compound & symmetry & theory & calculated band gap [eV] \\
\hline
BaCaSeTe & Cm, #8 & vdW-DF & 1.95 \\
ScPtCuAl & F-43m & HSEsol+SOC & 0.00 \\